DFT results

Q: What does r2SCAN+rVV10 give for non-crystalline Ge-Se-Sb (34 at.% Se and 25 at.% Sb, balance Ge) (remark: a learned potential made the glass; this method failed its lab check; its conductivities tend to be low)?
A: The Allen–Feldman thermal conductivity κ_AF at T = 100 K is 0.163 W/mK, the Allen–Feldman thermal conductivity κ_AF at T = 150 K is 0.172 W/mK, the Allen–Feldman thermal conductivity κ_AF at T = 200 K is 0.176 W/mK, the Allen–Feldman thermal conductivity κ_AF at T = 250 K is 0.178 W/mK, the Allen–Feldman thermal conductivity κ_AF at T = 400 K is 0.180 W/mK and the Allen–Feldman thermal conductivity κ_AF at T = 500 K is 0.181 W/mK.

Q: What does r2SCAN+rVV10 give for amorphous Sn58Zn42 oxide (remark: a learned potential made the glass; this method failed its lab check; its conductivities tend to be low)?
A: The Allen–Feldman thermal conductivity κ_AF at T = 600 K is 0.948 W/mK.